Simulation summary

Compound, System, Functional, Remark, Result
"silicon (111) terminated atop every surface silicon atom by hydrogen, with 5.2 hydrogen per nm² exchanged for fluorine", "one impact of a neutral 25 eV Ar atom, normal incidence at 0 K, aimed 0.1 Å off the highest Si, the path missing an H 1.5 Å above the top by 0.10 Å and a top-level Si by 0.10 Å, z measured downward from the host's highest atom, negative above it", r2SCAN molecular dynamics, "one trajectory, not a mean", slab KE at t = 332.2 fs 2.42 eV
bare TiN(100) surface, "one impact of a neutral 15 eV Ar atom, at normal incidence onto a 0 K slab, trajectory passing 1.08 Å from N at the top and 1.12 Å from Ti 0.2 Å lower, depths measured from the host's highest atom, positive downward, negative above", r2SCAN molecular dynamics, "one trajectory, not a mean", slab KE at t = 1.3 fs 0.00 eV; slab KE at t = 8.9 fs 0.00 eV; slab KE at t = 16.6 fs 0.00 eV; slab KE at t = 24.4 fs 0.06 eV; slab KE at t = 33.3 fs 1.26 eV; slab KE at t = 38 fs 3.00 eV
"initially bare W(110), after adding 14.2 F per nm²", "one impact of a neutral 25 eV Ar atom, incident along the normal, on a line that passes 1.68 Å from F 1.6 Å above the top and 1.37 Å from F 1.3 Å above the top, slab at 0 K, depths below the host's highest atom, negative above it", r2SCAN molecular dynamics, "one trajectory, not a mean", slab KE at t = 44.2 fs 8.97 eV; slab KE at t = 63.5 fs 10.33 eV; slab KE at t = 77.5 fs 8.18 eV; slab KE at t = 90.9 fs 5.86 eV; slab KE at t = 103.8 fs 5.58 eV; slab KE at t = 116.7 fs 5.43 eV
clean Si₀.₅Ge₀.₅(100) with the p(2×2) buckled-dimer reconstruction, "one impact of a neutral 15 eV Ar atom, impact along the surface normal, aimed at 0.1 Å from the centre of the broadest gap between the top-lying atoms, b = 0.51 Å relative to Ge 2.9 Å below the top and b = 1.52 Å relative to Ge 4.3 Å below the top, slab at 0 K, depths from the host's highest atom, sign negative above it", r2SCAN molecular dynamics, "one trajectory, not a mean", slab KE at t = 1.3 fs 0.00 eV; slab KE at t = 8.9 fs 0.00 eV; slab KE at t = 16.6 fs 0.00 eV; slab KE at t = 24.4 fs 0.01 eV; slab KE at t = 32.7 fs 0.11 eV; slab KE at t = 45.8 fs 1.71 eV
rearranged NH₂/NH-functionalized a-Si₃N₄ surface, "one impact of a neutral 35 eV Ar atom, incident normal to the surface, aimed at a point 0.1 Å from the highest Si atom, on a line 0.60 Å from H 0.7 Å above the top and 0.66 Å from N at the top, slab at 0 K, depths below the host's highest atom, with negative values above it", r2SCAN molecular dynamics, "the total energy wasn't well conserved; one trajectory, not a mean; a learned potential made the glass", slab KE at t = 30.4 fs 18.90 eV; slab KE at t = 40.7 fs 12.16 eV; slab KE at t = 63.2 fs 9.46 eV; slab KE at t = 101.8 fs 11.05 eV; slab KE at t = 171.1 fs 12.80 eV; slab KE at t = 200.7 fs 11.36 eV
clean (1̄11) surface of monoclinic HfO₂, "one impact of a neutral 5 eV Cl atom, perpendicular impact on a slab at 0 K, lateral offsets of 0.80 Å from O lying 1.2 Å below the uppermost host atom and 1.59 Å from Hf lying 1.2 Å below it, depth negative above that atom", r2SCAN molecular dynamics, "the total energy wasn't well conserved; one trajectory, not a mean", slab KE at t = 83.7 fs 1.67 eV; slab KE at t = 104.7 fs 1.52 eV; slab KE at t = 146.4 fs 2.09 eV; slab KE at t = 211.6 fs 2.21 eV; slab KE at t = 322.6 fs 2.15 eV; slab KE at t = 406.6 fs 1.84 eV
bare Mo(110), "one impact of a neutral 35 eV Ar atom, incident along the normal, aimed at a point 0.1 Å from the highest Mo atom, on a line that passes 0.10 Å from Mo at the top and 1.47 Å from Mo 2.1 Å below the top, slab at 0 K, depths below the host's highest atom, negative above it", r2SCAN molecular dynamics, "one trajectory, not a mean", slab KE at t = 1 fs 0.00 eV; slab KE at t = 6 fs 0.00 eV; slab KE at t = 11 fs 0.00 eV; slab KE at t = 16 fs 0.00 eV; slab KE at t = 21.4 fs 0.56 eV; slab KE at t = 25.2 fs 7.33 eV
"Cl/SiO₂(101) (α-cristobalite, Cl coverage 4.9 nm⁻²)", "one impact of a neutral 25 eV Ar atom, normal incidence, impact parameters 1.52 Å to Cl (1.5 Å above the surface) and 1.48 Å to Si (0.5 Å below), slab at 0 K, depth measured from the topmost host atom, positive inward", r2SCAN molecular dynamics, "one trajectory, not a mean", slab KE at t = 1.2 fs 0.00 eV; slab KE at t = 7.1 fs 0.00 eV; slab KE at t = 13 fs 0.01 eV; slab KE at t = 19 fs 0.18 eV; slab KE at t = 25.3 fs 1.84 eV; slab KE at t = 26.7 fs 2.53 eV